First-principles data

[transition-state theory on r²SCAN+rVV10] a-Al2O3 with an OH site density of 7.2 sites/nm², reaction [C8H18O3P]* + Mo(CO)6 → [C8H18O3P]Mo(CO)5* + CO at a full inhibitor layer of octylphosphonic acid (bound by OctPO3H2 → OctPO3H2*; 4.5 per nm²), less one molecule per cell,, 10 Pa gas pressure, 1.11 nm² cell (remark: not checked against measurements; one patch of a glass that a learned potential made; the reference layer relaxed to a lower form; the slab has a lower form; with estimated vibrations): Arrhenius activation energy at 250 °C, relative to the adsorbed state = 1.71 eV, log10 of the first-order pre-exponential factor for reaction of the adsorbed species in s⁻¹ at 250 °C = 12.3, log10 of the first-order rate constant for reaction of the adsorbed species, in s⁻¹, at 250 °C = -4.2, log10 of the back-reaction rate constant in s⁻¹ at 250 °C = 10.9, log10 γ (γ = reaction probability per collision) at 250 °C = -15.9
[optB88-vdW//r²SCAN+rVV10] O-terminated TiN(111) (a complete O layer on the sites of the next N layer, H on a third of the O) carrying the product of O-H* + MoOCl4 → O-MoOCl3* + HCl, reaction MoOCl3* + H2 → MoHCl3(OH)*, 0.93 nm² of surface per supercell (remark: not checked against measurements; other bonds change too; the precursor's own reaction is doubtful): activation barrier from the adsorbed state = 1.57 eV, transition-state energy relative to the separated reactants = 1.46 eV, ΔE, separated reactants → adsorbed products, annealed surface = 0.27 eV
[transition-state theory on optB88-vdW//r²SCAN+rVV10] bare Cu(111) slab, reaction C4H9S* → C4H8S + H* at a full inhibitor layer of diethyl sulfide (bound by Et2S → C4H9S* + ½ H2; 2.7 per nm²), 1.48 nm² of surface per supercell (remark: r2SCAN+rVV10 missed its lab check on layers' densities and losses; faster ways of decomposing weren't searched): log10 of the net rate per site in s⁻¹ at 150 °C, ignoring competing reactions = -0.4, log10 of the net rate per site in s⁻¹ at 250 °C, ignoring competing reactions = 2.2, log10 of the net rate per site in s⁻¹ at 350 °C, ignoring competing reactions = 4.0, log10 of the net rate per site in s⁻¹ at 450 °C, ignoring competing reactions = 5.3
[transition-state theory on rev-vdW-DF2//r²SCAN+rVV10] bare C54-TiSi2(001), reaction C6H9* + H2 → hexyne + H* at a full inhibitor layer of 3-hexyne (bound by hexyne → C6H9* + H*; 2.6 per nm²), 1.57 nm² cell, gas at 10 Pa (remark: r2SCAN+rVV10 missed its lab check on layers' densities and losses; other bonds change too; the slab has a lower form): log10 of the net rate per site in s⁻¹ at 150 °C, ignoring competing reactions = -12.2, log10 of the net rate per site in s⁻¹ at 250 °C, ignoring competing reactions = -8.1, log10 of the net rate per site in s⁻¹ at 350 °C, ignoring competing reactions = -5.3, log10 of the net rate per site in s⁻¹ at 450 °C, ignoring competing reactions = -3.4
[transition-state theory on rev-vdW-DF2//r²SCAN+rVV10] Ru(0001), with a quarter layer of O in hcp hollows (2×2), MoO2Cl2 adsorbed on a full inhibitor layer of aniline (bound by aniline → C6H6N* + ½ H2; 4.0 per nm²), 1.76 nm² cell, gas at 10 Pa (remark: not checked against measurements; with estimated vibrations): lg θeq for molecular adsorption at 400 °C, with no reactions considered = -9.1
[transition-state theory on r²SCAN+rVV10] a-Si3N4 slab terminated by NH2 (4.3 nm⁻²) and NH (4.3 nm⁻²), reaction [C8H17O3P]H* + HfCp(NMe2)3 → [C8H17O3P]Hf(C5H5)(NMe2)2* + HNMe2 (HfCp(NMe2)3 = (cyclopentadienyl)tris(dimethylamido)hafnium) at a full inhibitor layer of octylphosphonic acid (bound by OctPO3H2 + NH2* → PC8H18O3* + NH3; 4.3 per nm²), less one molecule per cell,, 10 Pa gas pressure, 1.16 nm² cell (remark: not checked against measurements; its edge-sharing tetrahedra may be unusually reactive; one patch of a glass that a learned potential made; the reference layer relaxed to a lower form; the slab has a lower form; with estimated vibrations): Arrhenius activation energy at 250 °C, relative to the adsorbed state = 1.58 eV, log10 of the first-order pre-exponential factor for reaction of the adsorbed species in s⁻¹ at 250 °C = 9.0, log10 of the first-order rate constant for reaction of the adsorbed species, in s⁻¹, at 250 °C = -6.2, log10 of the back-reaction rate constant in s⁻¹ at 250 °C = -3.3, −kB d ln k_des/d(1/T) of the gaseous product at 250 °C = 0.74 eV, log10(ν_des / s⁻¹) of the gaseous product at 250 °C = 18.3
[transition-state theory on optB88-vdW//r²SCAN+rVV10] Mo(110), with half a layer of O in threefold hollows (2×1), reaction [C4H9S]* + MoO2Cl2 → Cl* + [C4H9S]MoO2Cl at a full inhibitor layer of butanethiol (bound by BuSH → C4H9S* + ½ H2; 5.0 per nm²), 1.82 nm² cell, gas at 10 Pa (remark: not checked against measurements; from a constrained structure, not a true saddle; the separated products may be too high; the top may be a constrained point on the way into the layer; with estimated vibrations): log10 of the net rate per site in s⁻¹ at 250 °C, ignoring competing reactions = -8.6, log10 of the net rate per site in s⁻¹ at 400 °C, ignoring competing reactions = -6.8, log10 of the net rate per site in s⁻¹ at 550 °C, ignoring competing reactions = -5.6
[transition-state theory on optB88-vdW//r²SCAN+rVV10] a-HfO2 with an OH site density of 6.7 sites/nm², reaction Hf(NMe2)4 → HfC8H24N4(H)* (in which the surface's O-H bond parts, with what it took from the surface in brackets; Hf(NMe2)4 = tetrakis(dimethylamido)hafnium) at a full inhibitor layer of phenylphosphonic acid (bound by PhPO3H2 + OH* → PC6H5O3* + H* + H2O; 3.3 per nm²), less one molecule per cell,, 10 Pa gas pressure, 1.19 nm² cell (remark: not checked against measurements; from a constrained structure, not a true saddle; one patch of a glass that a learned potential made; the product can fall back, so it assumes a further step that takes 1 s; the top may be a constrained point on the way into the layer; with estimated vibrations): log10 of the net rate per site in s⁻¹ at 150 °C, ignoring competing reactions = -5.6, log10 of the net rate per site in s⁻¹ at 250 °C, ignoring competing reactions = -8.5, log10 of the net rate per site in s⁻¹ at 350 °C, ignoring competing reactions = -10.4